Calculated properties

formula & space group & theory & ⟨V_Bader⟩(Na) [Å³] & ⟨V_Bader⟩(U) [Å³] & ⟨V_Bader⟩(Se) [Å³] \\
\hline
Na2USe4 & Cmmm & r²SCAN+rVV10 & 9.4 & 19.1 & 40.0 \\